{"compound": "KAg2VO4(100) surface", "space_group": "I-42m", "system": "8.7 Å thin film", "method": "r²SCAN", "electron affinity (EA) [eV]": 4.03}
{"compound": "FeSO4(100) surface", "space_group": "Pmn2_1", "system": "8.9 Å thin film", "method": "GGA-PBEsol", "remark": "not the ground state", "electron affinity (EA) [eV]": 4.99}
{"compound": "SrAg2GeS4(110) surface", "space_group": "Pmn2_1", "system": "10.6 Å thin film", "method": "GGA-PBEsol", "electron affinity (EA) [eV]": 3.51}
{"compound": "In2Ga2Se3Te", "space_group": "Pm", "system": "sheet, 1-layer-thick film", "method": "vdW-DF", "remark": "doubtful", "electron affinity (EA) [eV]": 4.91}
{"compound": "CdZn2SeTe2(100) surface", "space_group": "I-4m2", "system": "8.6 Å thin film", "method": "TASK", "electron affinity (EA) [eV]": 2.98}
{"compound": "HfZr3S8", "space_group": "P2/m", "system": "sheet, 2 layers", "method": "r²SCAN+D3(BJ)", "electron affinity (EA) [eV]": 5.28}
{"compound": "Rb2PoCl6(101) surface", "space_group": "I4/m", "system": "17.9 Å thin film", "method": "r²SCAN", "electron affinity (EA) [eV]": 3.29}
{"compound": "Ag4TeO5(001) surface", "space_group": "I4/m", "system": "5.9 Å thin film", "method": "HSE", "remark": "doubtful: this k-mesh is coarse for a metal", "electron affinity (EA) [eV]": 4.71}
{"compound": "GaAl2N3(10-10) surface", "space_group": "P31m", "system": "4.7 Å thin film", "method": "r²SCAN", "electron affinity (EA) [eV]": 3.48}
{"compound": "Sn2HfF8", "space_group": "C2/m", "system": "sheet, 1-layer-thick film", "method": "HSE", "electron affinity (EA) [eV]": 1.40}
{"compound": "MgPSe3", "space_group": "R-3", "system": "sheet, 3L", "method": "LDA", "electron affinity (EA) [eV]": 4.14}
{"compound": "hafnon (HfSiO4)", "system": "(110) surface plane, 7.0 Å thin film", "method": "r²SCAN", "electron affinity (EA) [eV]": 3.31}
{"compound": "Al2Te5", "space_group": "C2/m", "system": "sheet, 1-layer-thick film", "method": "vdW-DF3-opt1", "electron affinity (EA) [eV]": 3.76}
{"compound": "CsLiPbSe2(100) surface", "space_group": "C2/m", "system": "7.6 Å thin film", "method": "r²SCAN", "electron affinity (EA) [eV]": 2.34}
{"compound": "NH4At(110) surface", "space_group": "P-43m", "system": "6.2 Å thin film", "method": "r²SCAN+D3(BJ)", "electron affinity (EA) [eV]": 2.15}
{"compound": "Bi5SbS4Te5", "space_group": "Cm", "system": "sheet, 2L", "method": "HSE06+D3(BJ)", "remark": "doubtful", "electron affinity (EA) [eV]": 4.63}